According to r²SCAN + spin-orbit coupling, Zn4SiS6 in Cc has a valence-band spin splitting Δv of 0.00 meV and a CB spin splitting of 0.00 meV.
At the r²SCAN level, PaIrS4 (protactinium iridium sulfide) in Cccm shows a mean Bader charge on protactinium atoms of 2.32 e, a mean Bader charge on iridium atoms of 0.54 e and a mean Bader charge on sulfur atoms of -0.71 e.
At the r²SCAN+rVV10 level, Cs2U2PuTe6 in C2/m shows a magnetization M of 0.91 μB/atom.
According to r²SCAN, RaInIO6 in P312 has a me* (∥ ab) of 0.46 m₀ and an electron effective mass along the c axis of 0.52 m₀.
According to r²SCAN+rVV10, NbBS in R-3m has a zz component of the Nb electric-field-gradient tensor in its principal axis system of -3.89 ×10²¹ V/m², an electric field gradient asymmetry η at the niobium nucleus of 0.00, a magnitude of CQ(Nb) of 30.1 MHz, a Nb NQR frequency ν_NQR (highest line) of 5.02 MHz, a zz component of the B electric-field-gradient tensor in its principal axis system of -0.26 ×10²¹ V/m² and an electric field gradient asymmetry η at the boron nucleus of 0.00.
According to r²SCAN, ZnSc4Se2S in P2/m has a distance between the nearest zinc and scandium atoms of 2.63 Å, a distance between the nearest scandium and sulfur atoms of 2.64 Å and a distance between the nearest scandium and selenium atoms of 2.73 Å.
According to r²SCAN + spin-orbit coupling, CsAgCdTe2 (cesium silver cadmium telluride) in I-4m2 has a SOC-induced split-off energy of the valence band of 0.68 eV, a valence-band spin splitting Δv of 0.00 meV, a coefficient α of the SOC-induced valence-band spin splitting of 0.06 eV Å, a CB spin splitting of 0.00 meV and a spin-splitting parameter α of the conduction band of 0.18 eV Å.
According to r²SCAN+rVV10, C12H16O2 in P2_1/c has an E_hull of 147 meV/atom, an E_coh of 4.71 eV atom⁻¹ and a density of 1.39 g cm⁻³.
At the r²SCAN+rVV10 level, C8H7O2RbTe in P2_1/c shows a me* of 7.20 m₀.
According to r²SCAN, Sr3Ta2VO9 (strontium tantalum vanadium oxide) in P-3m1 has a Curie–Weiss temperature of -445 K.
According to r²SCAN, Zr2Rh3Zn in P-3m1 has a Zr 4d partial density of states at the Fermi level per eV per Zr atom of 0.64, a Rh 4d partial density of states at the Fermi level per eV per Rh atom of 0.64 and a Zn 3d partial density of states at the Fermi level per eV per Zn atom of 0.006.
According to r²SCAN, Ba2Be2O(BO3)2 in P-6c2 has a density of states effective mass for electrons of 0.56 m₀, a Nc at room temperature of 1e+19 cm^-3, a ΔE to next CB of 0.39 eV, a hole effective mass of 15 m₀, a hole density-of-states effective mass of 17 m₀ and an effective DOS Nv (T = 300 K) of 1.8e+21 cm^-3.